Simulation summary

With DFT-PBEsol, we obtain for the point defect Fe(Mn) in MnTe (manganese(II) telluride) (P3̄m1) (substitution level 1/18) a mean density of states in a window of roughly ±0.4 eV centred on E_F of 0.546 states/eV per atom, a spin polarisation in the vicinity of the Fermi level of 10.78 % and a maximum local spin moment of 3.742 μB.